First-principles data

Compound, Symmetry, System, Method, Calculated band gap E_g [eV]
trigonal ordered Mg0.125Zn0.875S0.125Se0.875, P3m1, -, DFT-HSE06, 2.54
rhombohedral Cl6K2LaRb, R3, under uniaxial strain of +4.5% in the [0001] direction, r2SCANh, 6.68